DFT results

Ti$_{3}$TaC$_{2}$N$_{2}$ in #166
functional: r2SCAN
lattice parameter a: 3.056 angstrom
c-axis lattice parameter: 29.90 angstrom

ScBi$_{2}$SbSe$_{6}$, nanosheet
functional: r2SCAN
lattice parameter a: 4.039 angstrom
b lattice parameter: 7.099 angstrom
thickness t measured between outermost atomic centres: 6.804 angstrom

La2YCo9 in C2/m
functional: PBEsol
lattice parameter a: 8.486 angstrom
b lattice parameter: 4.899 angstrom
c-axis lattice parameter: 8.739 angstrom

In$_{5}$Al$_{2}$N$_{3}$As$_{4}$ in #160, P on the As site (site 4 of 4), 8.33% P
functional: r2SCAN
lattice parameter a: 3.875 angstrom
c-axis lattice parameter: 67.21 angstrom
mean dopant–neighbour distance over the 4 closest atoms: 2.444 angstrom
ΔV/V (per-atom volumes): -0.529 %

VOF in #62
functional: HSE06
lattice parameter a: 7.091 angstrom
b lattice parameter: 3.238 angstrom
c-axis lattice parameter: 5.150 angstrom
density: 4.827 g/cc
nearest-neighbor distance averaged over all atoms: 2.022 angstrom
shortest interatomic distance: 1.996 angstrom
experiment: VOF (rutile, P42/mnm): density 4.41 g/cm³ (X-ray density, X-ray cell)

ScNi2B2C, (100) film, about 8 Å thick (on the ordered crystal's own axes)
functional: PBEsol
lattice parameter a: 3.349 angstrom
b lattice parameter: 10.56 angstrom
nearest-neighbor distance averaged over all atoms: 1.795 angstrom
thickness t measured between outermost atomic centres: 6.757 angstrom

BaPtNiAl$_{5}$ in #44
functional: r2SCAN
lattice parameter a: 4.131 angstrom
b lattice parameter: 7.206 angstrom
c-axis lattice parameter: 10.31 angstrom
density: 5.689 g/cc
nearest-neighbor distance averaged over all atoms: 2.541 angstrom
shortest interatomic distance: 2.259 angstrom

AuInSb in #216, Bi on the Sb site, 1 in 8
functional: r2SCAN
lattice parameter a: 6.733 angstrom
mean dopant–neighbour distance over the 4 closest atoms: 2.980 angstrom
ΔV/V (per-atom volumes): 0.640 %

Rh$_{2}$NiZn$_{4}$ in #139
functional: r2SCAN
lattice parameter a: 5.736 angstrom
c-axis lattice parameter: 6.014 angstrom

CoB in #63
functional: r2SCAN
lattice parameter a: 2.841 angstrom
b lattice parameter: 7.134 angstrom
c-axis lattice parameter: 3.014 angstrom
density: 7.585 g/cc
nearest-neighbor distance averaged over all atoms: 1.944 angstrom
mean separation ⟨d⟩ between cobalt and its 7 closest neighbors: 2.099 angstrom
experiment: CoB (Pnma): density 7.29 g/cm³

Sr$_{3}$SiO$_{5}$ in #130, Ca on the Sr site (6-fold site), 1 in 12
functional: HSE06
lattice parameter a: 6.993 angstrom
c-axis lattice parameter: 10.69 angstrom
mean dopant–neighbour distance over the 6 closest atoms: 2.433 angstrom
ΔV/V (per-atom volumes): -1.680 %

Mo$_{3}$SnS$_{6}$Se$_{2}$ in #156
functional: r2SCAN+rVV10
lattice parameter a: 3.311 angstrom
c-axis lattice parameter: 24.98 angstrom

RhTeBr, O substituting for Br in a sheet, 1 in 12
functional: HSE06
lattice parameter a: 3.708 angstrom
b lattice parameter: 6.670 angstrom
thickness t measured between outermost atomic centres: 3.134 angstrom
mean dopant–neighbour distance over the 3 closest atoms: 2.118 angstrom
per-atom area change ΔA/A$_{0}$: -1.776 %

Ba$_{12}$Sr$_{3}$P$_{2}$Te$_{13}$ in #42, close pair
functional: r2SCAN
lattice parameter a: 6.965 angstrom
b lattice parameter: 20.85 angstrom
c-axis lattice parameter: 34.62 angstrom
shortest P–P distance: 4.761 angstrom

TiNb, (110) slab, about 14 Å thick
functional: PBEsol
lattice parameter a: 3.224 angstrom
b lattice parameter: 4.560 angstrom
nearest-neighbor distance averaged over all atoms: 2.719 angstrom
thickness t measured between outermost atomic centres: 11.27 angstrom

Mg2Si2P3As in C2
functional: r2SCAN
lattice parameter a: 11.77 angstrom
b lattice parameter: 5.752 angstrom
c-axis lattice parameter: 5.789 angstrom

LaPd$_{4}$Ga in #65
functional: r2SCAN
lattice parameter a: 5.608 angstrom
b lattice parameter: 8.744 angstrom
c-axis lattice parameter: 4.440 angstrom

β-InSe in P63/mmc, Ir substituting for In, 1 in 16
functional: r2SCAN+D3(BJ)
lattice parameter a: 4.020 angstrom
c-axis lattice parameter: 16.79 angstrom
mean dopant–neighbour distance over the 4 closest atoms: 2.437 angstrom
ΔV/V (per-atom volumes): -1.468 %

CrRh$_{8}$ in #139
functional: r2SCAN
lattice parameter a: 8.021 angstrom
c-axis lattice parameter: 3.766 angstrom
density: 12.00 g/cc
nearest-neighbor distance averaged over all atoms: 2.613 angstrom
shortest interatomic distance: 2.582 angstrom

Fe3Al in Fm-3m, Pt substituting for Fe (next to 4 Al and 4 Fe), 8.33% Pt
functional: r2SCAN
lattice parameter a: 5.826 angstrom
mean dopant–neighbour distance over the 8 closest atoms: 2.578 angstrom
ΔV/V (per-atom volumes): 2.275 %

famatinite-type Cu$_{3}$AsSe$_{4}$, vanadium on the Cu site (site 2 of 2), 6.67% V
functional: r2SCAN
lattice parameter a: 5.573 angstrom
c-axis lattice parameter: 11.23 angstrom
mean dopant–neighbour distance over the 4 closest atoms: 2.299 angstrom
ΔV/V (per-atom volumes): 1.835 %

Sr$_{2}$CuGa in #160
functional: r2SCAN
lattice parameter a: 4.376 angstrom
c-axis lattice parameter: 24.31 angstrom
density: 3.812 g/cc
nearest-neighbor distance averaged over all atoms: 2.886 angstrom
shortest interatomic distance: 2.526 angstrom

ScZrTaO$_{6}$ in #102
functional: r2SCAN
lattice parameter a: 4.799 angstrom
c-axis lattice parameter: 9.518 angstrom

MoP in #156, Ge on the Mo site, 1 in 18
functional: r2SCAN
lattice parameter a: 3.256 angstrom
c-axis lattice parameter: 3.187 angstrom
mean dopant–neighbour distance over the 6 closest atoms: 2.535 angstrom
ΔV/V (per-atom volumes): 1.468 %